Calculated properties

Calculations on MoSr3O6 (space group #12) with PBEsol yield a median energy of optical excitations of 7.267 eV.

Calculations on Bi2S3 (space group #11) (in the unit cell of Bi2Se3) with PBEsol yield a median energy of optical excitations of 3.172 eV.